DFT results

According to PBE0-D3(BJ)/SMD//B3LYP-D4, NH3-facilitated water attack on cluster-modeled SiGe (GeH(SiH3)(OH)-SiH3) with Ge-Si bond rupture in an aqueous medium (with 3 extra explicit water molecules and 1 M etchant, via an associative route) (remark: this method missed its lab check; in ωB97M-V/SMD it lies below a neighboring minimum, so is no barrier from that side) has a ΔG_TS1 referenced to the separate reactants (Ge–O bond making and H transfer, T = 25 °C) of 41.8 kJ mol⁻¹.
At the GGA-PBEsol level, the band of the bend of OH bonded to Si (mixed with the Si-O stretch of OH bonded to Si; motion of the slab's own bonds; 2 modes per cell) at the reacting site before the step O-H* + SiMe3Cl → O-SiMe2Cl* + CH4 on α-cristobalite SiO2(101) surface with 4.9 single silanol groups per nm² (1.6 nm² surface cell) (remark: not checked against measurements) shows a per-cell infrared absorption intensity for light polarized normal to the surface of 23 km/mol.
According to r2SCAN+rVV10, polar orthorhombic HfO2 (space group 29) with cation-site Sc at 6.25% and compensating O vacancies on 1.56% of the O sublattice ((001) thin film, in-plane biaxial strain 0%, one Hf30Sc2O63 quasirandom supercell, homogeneous ferroelectric switching along the polar/spacer layer-exchange path) has a transition-state cell volume normalized per cation site of 33.13 Å3 and a calculated E_g (at the transition state) of 4.48 eV.
At the HSE level, an O vacancy near the interface of m-HfO2(001) on a-SiO2 (6.2 Å deep in a-SiO2, measured from interface 1) (remark: one site in one model; one charge is only metastable; includes a wider rearrangement of the stack; this method missed its lab check) shows an ε(+2/+1) − E_VBM (monoclinic HfO2) of 6.31 eV.